Calculated properties

At the HSE12s level, a (001) surface slab of RhPtPd4 (ca. 13 Å thick, in the ordered crystal's own setting, outermost Pd sites occupied by Ni) shows a near-Fermi-level density of states (DOS, window half-width ≈ 0.2 eV) of 0.447 states/eV per atom, a spin polarization near the Fermi level of -54.81 % and a maximum spin magnetic moment on a single atom of 1.819 μB. According to PBEsol, rhombohedral CuAl3 (R-3m, rhombohedral) has a near-Fermi-level density of states (DOS, window half-width ≈ 0.2 eV) of 0.369 states/eV per atom. According to r2SCAN+SOC, the (110) surface of Ca5RhPd4 (P4/mmm) (5.0 Å film) has a near-Fermi-level density of states (DOS, window half-width ≈ 0.2 eV) of 0.431 states/eV per atom. According to WC, the (001) surface of Ca4Mg (P-421c) (15.4 Å film) (remark: doubtful) has a near-Fermi-level density of states (DOS, window half-width ≈ 0.2 eV) of 1.095 states/eV per atom. According to r²SCAN, the (110) surface of Ti3SiO (Cmcm) (6.0 Å film) has a near-Fermi-level density of states (DOS, window half-width ≈ 0.2 eV) of 0.848 states/eV per atom. At the PBEsol level, RhPtGe (F-43m) shows a near-Fermi-level density of states (DOS, window half-width ≈ 0.2 eV) of 0.355 states/eV per atom, an average Fermi velocity of 8.204 10⁵ m/s, a Hill shear modulus of 68.63 GPa, a Young's modulus (Voigt–Reuss–Hill average) of 185.7 GPa, a single-crystal elastic constant C11 of 344.8 GPa and a single-crystal elastic constant C12 of 143.4 GPa. At the HSEsol level, cubic MgPtCuIn (F-43m, cubic) shows a near-Fermi-level density of states (DOS, window half-width ≈ 0.2 eV) of 0.246 states/eV per atom and an average Fermi velocity of 13.48 10⁵ m/s. At the r²SCAN level, cubic TaMn (Pm-3m, cubic) shows a near-Fermi-level density of states (DOS, window half-width ≈ 0.2 eV) of 0.219 states/eV per atom and an average Fermi velocity of 7.182 10⁵ m/s. According to r2SCAN+SOC, the (0001) face of trigonal Rh2Pd (P-3m1, trigonal) (thickness t = 6.6 Å) has a near-Fermi-level density of states (DOS, window half-width ≈ 0.2 eV) of 2.194 states/eV per atom. According to HSEsol, the (110) face of monoclinic Pt5Cu (C2/m, monoclinic) (thickness t = 10.7 Å) has a near-Fermi-level density of states (DOS, window half-width ≈ 0.2 eV) of 0.686 states/eV per atom. According to r²SCAN, the (100) face of monoclinic Ta10W (C2/m, monoclinic) (thickness t = 5.8 Å) has a near-Fermi-level density of states (DOS, window half-width ≈ 0.2 eV) of 0.971 states/eV per atom. At the BEEF-vdW level, the (10-10) face of rhombohedral MgY3N (R-3c, rhombohedral) (thickness t = 3.9 Å) shows a near-Fermi-level density of states (DOS, window half-width ≈ 0.2 eV) of 1.224 states/eV per atom. At the HSE06 level, the (100) face of tetragonal YIr2GaSi (P4/nmm, tetragonal) (thickness t = 8.1 Å) shows a near-Fermi-level density of states (DOS, window half-width ≈ 0.2 eV) of 0.485 states/eV per atom. According to r²SCAN, the (100) face of tetragonal YPdAuAg (I-4m2, tetragonal) (thickness t = 4.2 Å) (remark: doubtful) has a near-Fermi-level density of states (DOS, window half-width ≈ 0.2 eV) of 0.399 states/eV per atom. At the PBEsol level, the (010) surface of YNiZn3 (P21/m) (6.0 Å film) shows a near-Fermi-level density of states (DOS, window half-width ≈ 0.2 eV) of 0.566 states/eV per atom. According to vdW-DF2, a (001) film of TiTaSn (about 7 Å thick) has a near-Fermi-level density of states (DOS, window half-width ≈ 0.2 eV) of 0.893 states/eV per atom. According to MS-B86bl, a (010) film of HfZr3Nb (about 14 Å thick (on the ordered crystal's own axes)) has a near-Fermi-level density of states (DOS, window half-width ≈ 0.2 eV) of 1.310 states/eV per atom. At the r²SCAN level, a (001) film of NiCu (about 8 Å thick ({10-11} on the underlying hexagonal axes), with Pt for the outermost Cu) shows a near-Fermi-level density of states (DOS, window half-width ≈ 0.2 eV) of 0.956 states/eV per atom, a spin polarization near the Fermi level of -56.90 % and a maximum spin magnetic moment on a single atom of 0.766 μB. At the rev-vdW-DF2 level, the (100) face of tetragonal MgLaIrGe2 (I-4m2, tetragonal) (thickness t = 12.5 Å) shows a near-Fermi-level density of states (DOS, window half-width ≈ 0.2 eV) of 0.513 states/eV per atom. According to HSE06, the (100) face of orthorhombic MgPdGa (Pnma, orthorhombic) (thickness t = 5.8 Å) has a near-Fermi-level density of states (DOS, window half-width ≈ 0.2 eV) of 0.390 states/eV per atom. According to r²SCAN, the (010) face of orthorhombic Mg2PtPd3 (Cmmm, orthorhombic) (thickness t = 6.1 Å) has a near-Fermi-level density of states (DOS, window half-width ≈ 0.2 eV) of 0.741 states/eV per atom. At the PBEsol level, the (001) surface of TaPt (Pmma) (10.0 Å film) shows a near-Fermi-level density of states (DOS, window half-width ≈ 0.2 eV) of 0.935 states/eV per atom. At the HSE06 level, the (001) surface of Pt5NiCu6 (Immm) (5.7 Å film) (remark: doubtful) shows a near-Fermi-level density of states (DOS, window half-width ≈ 0.2 eV) of 0.262 states/eV per atom. According to optB88-vdW, the (010) face of monoclinic Ca3Zn2Ge4 (C2/m, monoclinic) (thickness t = 6.3 Å) has a near-Fermi-level density of states (DOS, window half-width ≈ 0.2 eV) of 0.510 states/eV per atom. According to r2SCAN+SOC, the (110) face of monoclinic Au4Ag (C2/m, monoclinic) (thickness t = 10.3 Å) has a near-Fermi-level density of states (DOS, window half-width ≈ 0.2 eV) of 0.266 states/eV per atom. At the r²SCAN level, the (100) face of tetragonal HfCrN (P4/nmm, tetragonal) (thickness t = 7.7 Å) (remark: doubtful) shows a near-Fermi-level density of states (DOS, window half-width ≈ 0.2 eV) of 0.270 states/eV per atom, a spin polarization near the Fermi level of -6.88 % and a maximum spin magnetic moment on a single atom of 3.243 μB. At the r²SCAN level, the (100) face of tetragonal SrPdCuGe2 (I-4m2, tetragonal) (thickness t = 4.3 Å) shows a near-Fermi-level density of states (DOS, window half-width ≈ 0.2 eV) of 0.445 states/eV per atom. According to PBEsol, the (100) surface of ScZrAl (I4mm) (11.0 Å film) has a near-Fermi-level density of states (DOS, window half-width ≈ 0.2 eV) of 1.047 states/eV per atom. According to r2SCAN+rVV10, a 2D form of rhombohedral ordered Zr0.25Ti0.75Se2 (R-3m, rhombohedral) (1L nanosheet) has a near-Fermi-level density of states (DOS, window half-width ≈ 0.2 eV) of 0.155 states/eV per atom. At the GAM level, the (110) face of tetragonal PdNi2Zn3 (P4/mmm, tetragonal) (thickness t = 7.8 Å) (remark: doubtful) shows a near-Fermi-level density of states (DOS, window half-width ≈ 0.2 eV) of 0.605 states/eV per atom. At the r2SCAN+D3(BJ)-ATM level, the (001) surface of Ti2Rh (Cmcm) (10.9 Å film) shows a near-Fermi-level density of states (DOS, window half-width ≈ 0.2 eV) of 1.068 states/eV per atom. At the PBEsol level, the (0001) face of D019 TiCo3 (thickness t = 8.2 Å) (remark: doubtful) shows a near-Fermi-level density of states (DOS, window half-width ≈ 0.2 eV) of 1.111 states/eV per atom.